Within DFT (LDA), a 2D slab of ZrSnSe4 (space group P21/m, #11) (2-layer stack) is found to have a hole mass (harmonic mean over directions) of 0.293 m_e.
Within DFT (LDA), a neutral bismuth-on-nickel antisite in NiBiSe (space group P213, #198) (supercell size: 24 atoms, reference: pure elements) (remark: doubtful: it includes the strain energy of another functional's geometry) is found to have a formation energy of 1.40 eV.